Simulation summary

polar orthorhombic Hf0.5Zr0.5O2 (space group Pca2_1) with 3.12% of the cations replaced by Al and 1.56% of the anions replaced by H, zero stress, single Zr16Hf15AlO63H SQS, homogeneous polarization switching via the tetragonal phase | HSE06 on r²SCAN+rVV10 geometries (remark: not checked against measurements) | ΔEsw (switching barrier): 47.8 meV per formula unit
Zn-Hf co-doped wurtzite Al0.67Sc0.33N with 4.17% Zn and 4.17% Hf on the cation sites, zero stress, single Al28Sc16Hf2Zn2N48 SQS, homogeneous polarization switching via the nonpolar h-BN-like phase | HSE06 on r²SCAN+rVV10 geometries (remark: not checked against measurements) | ΔEsw (switching barrier): 59.2 meV per formula unit
wurtzite GaN with In on 8.33% of the cation sites, (0001) film at -3% biaxial strain, one quasi-random Ga44In4N48 cell, lowest unconstrained path found for polarization reversal in 48 formula units | DFT (r2SCAN) (remark: not checked against measurements) | ΔEsw (switching barrier): 126.3 meV per formula unit
HfO2:Sc (Pca2₁, 6.25% cation-site substitution, 1.56% of O sites vacant for charge balance), (001)-oriented film at 0% epitaxial strain, biaxial, one Hf30Sc2O63 special quasirandom structure, uniform switching in which polar layers become spacers and vice versa | HSE06 on r²SCAN+rVV10 geometries (remark: not checked against measurements) | ΔEsw (switching barrier): 64.9 meV per formula unit
polar orthorhombic (Pca21) Hf0.5Zr0.5O2 with uncompensated vacancies on 1.56% of the O sites, (111) film at +2% biaxial strain, one quasi-random Hf16Zr16O63 cell, uniform polarization reversal with oxygen crossing the cation planes, through Pbcm | r²SCAN+rVV10 (remark: not checked against measurements) | ΔEsw (switching barrier): 157.7 meV per formula unit | energy of the switched state relative to the initial state, with the dopant sites unchanged: -3.1 meV per formula unit | Ps along c (ΔP/2): 70.0 μC/cm2 | out-of-plane component of the spontaneous polarization (Ps): 39.9 μC/cm2
HfO2 (polar orthorhombic, No. 29) doped with Ca and Mo on 3.12% and 3.12% of the cation sites respectively, zero stress, single Hf30CaMoO64 SQS cell, homogeneous polarization switching with polar and spacer layers interchanged | DFT (PBEsol) (remark: not checked against measurements; another path to the same state is lower) | ΔEsw (switching barrier): 73.0 meV per formula unit
Na-Al co-doped wurtzite ZnO with 25% Na and 25% Al on the cation sites, zero stress, single Zn24Na12Al12O48 SQS, homogeneous polarization switching via the nonpolar h-BN-like phase | DFT (PBEsol) (remark: not checked against measurements) | ΔEsw (switching barrier): 52.7 meV per formula unit | energy of the switched state relative to the initial state, with the dopant sites unchanged: -9.5 meV per formula unit | Ps along c (ΔP/2): 79.0 μC/cm2
ZrO2:In (Pca2₁, 6.25% cation-site substitution, 1.56% of O sites vacant for charge balance), (001) film, equibiaxial strain 0%, one SQS realization (Zr30In2O63), lowest unconstrained path found for polarization switching in 32 f.u. | DFT (r2SCAN) (remark: not checked against measurements; its saddle is one of uniform reversal) | ΔEsw (switching barrier): 30.8 meV per formula unit
polar orthorhombic (Pca21) ZrO2 with La on 6.25% of the cation sites and compensating vacancies on 1.56% of the O sites, (001) film at +2% biaxial strain, one quasi-random Zr30La2O63 cell, uniform polarization reversal through the tetragonal structure | DFT-LDA (remark: not checked against measurements) | ΔEsw (switching barrier): 42.4 meV per formula unit | energy of the switched state relative to the initial state, with the dopant sites unchanged: 31.7 meV per formula unit | Ps along c (ΔP/2): 42.5 μC/cm2
polar orthorhombic HfO2 (space group Pca2_1) with 3.12% of the cations replaced by Sc and 1.56% of the anions replaced by H, zero stress, single Hf31ScO63H SQS cell, homogeneous polarization switching with polar and spacer layers interchanged | DFT-LDA (remark: not checked against measurements; another path to the same state is lower) | ΔEsw (switching barrier): 139.5 meV per formula unit
wurtzite Al0.75Sc0.25N with Zn on 2.08% of the cation sites and Hf on 2.08% of the cation sites, stress-free, one quasi-random Al34Sc12HfZnN48 cell, lowest unconstrained path found for polarization reversal in 48 formula units | DFT (PBEsol) (remark: not checked against measurements) | ΔEsw (switching barrier): 66.4 meV per formula unit
Hf0.5Zr0.5O2 (polar orthorhombic, No. 29) doped with Ca and W on 3.12% and 3.12% of the cation sites respectively, zero stress, single Hf15Zr15CaWO64 SQS, homogeneous polarization switching via the tetragonal phase | HSE06 on r²SCAN+rVV10 geometries (remark: not checked against measurements) | ΔEsw (switching barrier): 40.6 meV per formula unit
polar orthorhombic ZrO2 (space group Pca2_1) with 12.5% of the cations replaced by V and 6.25% of the anions replaced by N, zero stress, single Zr28V4O60N4 SQS, homogeneous polarization switching via the tetragonal phase | r²SCAN+rVV10 (remark: not checked against measurements; the polar phase is strongly distorted; a more distorted form of the stress-free polar phase is lower) | ΔEsw (switching barrier): 55.8 meV per formula unit | energy of the switched state relative to the initial state, with the dopant sites unchanged: 35.4 meV per formula unit | Ps along c (ΔP/2): 37.3 μC/cm2
polar orthorhombic (Pca21) ZrO2 with Ca on 6.25% of the cation sites and W on 6.25% of the cation sites, stress-free, one quasi-random Zr28Ca2W2O64 cell, uniform polarization reversal with oxygen crossing the cation planes, through Pbcm | r²SCAN+rVV10 (remark: not checked against measurements) | ΔEsw (switching barrier): 118.5 meV per formula unit | energy of the switched state relative to the initial state, with the dopant sites unchanged: 0.5 meV per formula unit | Ps along c (ΔP/2): 67.2 μC/cm2
N/H anion-codoped Pca21 ZrO2, N on 1.56% and H on 1.56% of the anion sublattice, stress-free Zr32O62NH supercell, uniform ferroelectric switching through the tetragonal phase | HSE06 on r²SCAN+rVV10 geometries (remark: not checked against measurements) | ΔEsw (switching barrier): 38.7 meV per formula unit
Sr-Hf co-doped wurtzite AlN with 8.33% Sr and 8.33% Hf on the cation sites, zero stress, single Al40Sr4Hf4N48 SQS, homogeneous polarization switching via the nonpolar h-BN-like phase | DFT-LDA (remark: not checked against measurements) | ΔEsw (switching barrier): 217.2 meV per formula unit | energy of the switched state relative to the initial state, with the dopant sites unchanged: 24.4 meV per formula unit | Ps along c (ΔP/2): 124.3 μC/cm2
Zn-Zr co-doped wurtzite AlN with 16.7% Zn and 16.7% Zr on the cation sites, (0001) film, equibiaxial strain -1%, one SQS realization (Al32Zn8Zr8N48), lowest unconstrained path found for polarization switching in 48 f.u. | DFT-LDA (remark: not checked against measurements) | ΔEsw (switching barrier): 76.2 meV per formula unit
polar orthorhombic (Pca21) Hf0.5Zr0.5O2 with Be on 3.12% of the cation sites and compensating vacancies on 1.56% of the O sites, (001) film at +2% biaxial strain, one quasi-random Zr16Hf15BeO63 cell, lowest unconstrained path found for polarization reversal in 32 formula units | HSE06 on r²SCAN+rVV10 geometries (remark: not checked against measurements; the path passes a structure below both polar states) | ΔEsw (switching barrier): 8.9 meV per formula unit
N/F anion-codoped Pca21 Hf0.5Zr0.5O2, N on 1.56% and F on 1.56% of the anion sublattice, stress-free, single Hf16Zr16O62NF special quasirandom structure, lowest-barrier path found without constraints for polarization reversal in 32 formula units | DFT (r2SCAN) (remark: not checked against measurements) | ΔEsw (switching barrier): 59.8 meV per formula unit
Li-Si co-doped wurtzite AlN with 4.17% Li and 8.33% Si on the cation sites, stress-free, single Al42Si4Li2N48 special quasirandom structure, lowest-barrier path found without constraints for polarization reversal in 48 formula units | r²SCAN+rVV10 (remark: not checked against measurements) | ΔEsw (switching barrier): 85.4 meV per formula unit
Mg-doped wurtzite BeO with Mg on 4.17% of cation sites, stress-free, single Be46Mg2O48 special quasirandom structure, lowest-barrier path found without constraints for polarization reversal in 48 formula units | DFT-LDA (remark: not checked against measurements) | ΔEsw (switching barrier): 56.6 meV per formula unit
Zn-Zr co-doped wurtzite AlN with 8.33% Zn and 8.33% Zr on the cation sites, (0001) film, equibiaxial strain -3%, one SQS realization (Al40Zn4Zr4N48), lowest unconstrained path found for polarization switching in 48 f.u. | r²SCAN+rVV10 (remark: not checked against measurements) | ΔEsw (switching barrier): 96.9 meV per formula unit
Hf0.5Zr0.5O2:Zn (Pca2₁, 3.12% cation-site substitution, 1.56% of O sites vacant for charge balance), (001)-oriented film at +2% epitaxial strain, biaxial, one Zr16Hf15ZnO63 special quasirandom structure, uniform switching in which polar layers become spacers and vice versa | HSE06 on r²SCAN+rVV10 geometries (remark: not checked against measurements; the path passes a structure below both polar states; may be too low, as this method's own top may lie elsewhere) | ΔEsw (switching barrier): 10.4 meV per formula unit
Zn-doped wurtzite BeO with Zn on 33.3% of cation sites, zero stress, single Be32Zn16O48 SQS, homogeneous polarization switching via the nonpolar h-BN-like phase | DFT (r2SCAN) (remark: not checked against measurements) | ΔEsw (switching barrier): 244.1 meV per formula unit | energy of the switched state relative to the initial state, with the dopant sites unchanged: 1.3 meV per formula unit